formula & space group & system & functional & VBM depth below vacuum [eV] \\
\hline
magnesium zinc oxide MgZnO$_{2}$ & No. 123 & (110) face, slab thickness = 12.6 Å & PBE+U & 4.61 \\
magnesium cadmium zinc telluride MgCd$_{3}$ZnTe$_{5}$ & No. 160 & (11$\bar{2}$0) face, slab thickness = 6.8 Å & PBEsol+D3(BJ) & 5.28 \\
NaAlSSe & R3m & (11-20) surface, 9.0 Å film & DFT-LDA & 5.00 \\
GaTeCl & Pnnm & sheet, 2 layers & HSE06@PBE & 6.98 \\